formula & space group & system & method & remark & isotropic ¹¹⁵In hyperfine coupling a [MHz] & axial ¹¹⁵In hyperfine coupling b (A∥ = a + 2b) [MHz] \\
\hline
bixbyite indium(III) oxide & Ia$\bar{3}$ & Mg$_{\mathrm{In}}$, charge 0, spin 1/2, on the In site with 6 O at a mean 2.19 Å, about C2 symmetry, nucleus: In with 6 O at 2.12 to 2.23 Å, 2.23 Å from the atom with the most spin, mean of 2 alike & r2SCAN on HSE06 geometries & a lower, rearranged state exists; the isotropic part lacks core polarization & -61.3 & -1.69 \\